First-principles data

Al2InGaO6 (space group R3, rhombohedral); MACE-MPA-0 (machine-learned potential); elastic stiffness coefficient c44: 89.41 GPa; highest phonon frequency at q = 0 for the cell used in the calculation: 671.5 cm-1; In3GaO6–Al3GaO6 mixing energy (R3 endmembers as reference): 35.96 meV atom⁻¹; polycrystalline Poisson's ratio ν (Hill average): 0.281; longitudinal sound velocity vl (polycrystalline): 7.617 km s⁻¹; polycrystalline transverse sound velocity: 4.203 km s⁻¹
NaLiTa2O6 (space group R3, rhombohedral); MACE-MPA-0 (machine-learned potential); elastic stiffness coefficient c44: 19.73 GPa; highest phonon frequency at q = 0 for the cell used in the calculation: 791.8 cm-1; polycrystalline Poisson's ratio ν (Hill average): 0.281; longitudinal sound velocity vl (polycrystalline): 4.299 km s⁻¹; polycrystalline transverse sound velocity: 2.372 km s⁻¹; Debye temperature from elastic constants: 338.9 K
ThSiO4 (space group I41/amd); DFT (PBEsol); elastic stiffness coefficient c44: 60.66 GPa; polycrystalline Poisson's ratio ν (Hill average): 0.347; longitudinal sound velocity vl (polycrystalline): 6.166 km s⁻¹; polycrystalline transverse sound velocity: 2.983 km s⁻¹; Debye temperature from elastic constants: 420.8 K
aluminum sulfide (space group R-3c, rhombohedral); WC; elastic stiffness coefficient c44: 53.61 GPa; polycrystalline Poisson's ratio ν (Hill average): 0.264; longitudinal sound velocity vl (polycrystalline): 7.863 km s⁻¹; polycrystalline transverse sound velocity: 4.453 km s⁻¹; Debye temperature from elastic constants: 568.9 K
TaNbC (space group P3m1, trigonal); SevenNet-l3i5 (machine-learned potential); elastic stiffness coefficient c44: 71.19 GPa; polycrystalline Poisson's ratio ν (Hill average): 0.326
CdAl4 (space group R-3m, rhombohedral); SevenNet-0 (machine-learned potential); elastic stiffness coefficient c44: 7.23 GPa
silver indium telluride (space group R3m, rhombohedral); PET-OMat-S (machine-learned potential); elastic stiffness coefficient c44: 8.36 GPa
AgCuAl (space group P3m1, trigonal); PET-MAD-S 1.6 (machine-learned potential); elastic stiffness coefficient c44: 32.84 GPa; polycrystalline Poisson's ratio ν (Hill average): 0.347; longitudinal sound velocity vl (polycrystalline): 4.470 km s⁻¹; polycrystalline transverse sound velocity: 2.163 km s⁻¹; Debye temperature from elastic constants: 294.6 K
YSc2In2N5 (space group R-3m, rhombohedral); PET-OMAD-S (machine-learned potential); elastic stiffness coefficient c44: 100.4 GPa; polycrystalline Poisson's ratio ν (Hill average): 0.243
manganese metastannate (space group R3c, rhombohedral); rigid-ion Morse (force field) (remark: not the ground state); elastic stiffness coefficient c44: 99.32 GPa; highest phonon frequency at q = 0 for the cell used in the calculation: 798.9 cm-1; polycrystalline Poisson's ratio ν (Hill average): 0.270; longitudinal sound velocity vl (polycrystalline): 6.783 km s⁻¹; polycrystalline transverse sound velocity: 3.807 km s⁻¹; Debye temperature from elastic constants: 553.9 K
SnSi2Ge3 (space group I-4m2, tetragonal); MACE-MPA-0 (machine-learned potential); elastic stiffness coefficient c44: 33.75 GPa; polycrystalline Poisson's ratio ν (Hill average): 0.308; theoretical Vickers hardness (Hv, empirical model): 4.251 GPa; longitudinal sound velocity vl (polycrystalline): 4.717 km s⁻¹; polycrystalline transverse sound velocity: 2.486 km s⁻¹; Debye temperature from elastic constants: 287.4 K
SnSi6C7 (space group R3m); PET-OMat-S (machine-learned potential); elastic stiffness coefficient c44: 122.9 GPa